First-principles data

monoclinic ordered LiTa0.5Nb0.5O3 (C2) by GGA-PBE → reciprocal of the direction-averaged inverse hole effective mass 1.493 m0
tetragonal anhydrous lithium hydroxide (P4/nmm), (001) biaxial strain, ε = +1% by r2SCAN+D4 → reciprocal of the direction-averaged inverse hole effective mass 1.890 m0, strain energy 0.290 meV per atom, average in-plane normal stress (+ tensile, − compressive) 0.781 GPa
ideal beta-cristobalite silicon(IV) oxide, at 1.5 GPa by GGA-PBEsol (remark: doubtful) → reciprocal of the direction-averaged inverse hole effective mass 1.524 m0
trigonal HgS2SeZn2 (P3m1) by TASK → reciprocal of the direction-averaged inverse hole effective mass 0.395 m0
trigonal ordered Mg2Ge0.5Si0.5O4 (P3m1) by GGA-PBEsol → reciprocal of the direction-averaged inverse hole effective mass 3.561 m0, arithmetic mean of the Voigt and Reuss shear moduli 65.71 GPa, modulus of elasticity (Hill average) 166.2 GPa, single-crystal elastic constant C11 174.5 GPa, single-crystal elastic constant C12 76.49 GPa
orthorhombic dizinc stannate (Pbam), ε_biax = +1% in the (001) plane, all other strains zero by r²SCAN (remark: doubtful) → reciprocal of the direction-averaged inverse hole effective mass 2.382 m0
tetragonal O6PbSn2Sr (P4/mmm) by LDA (remark: doubtful) → reciprocal of the direction-averaged inverse hole effective mass 1.354 m0
cubic AlLiLu4S8 (F-43m) by optB88-vdW → reciprocal of the direction-averaged inverse hole effective mass 0.554 m0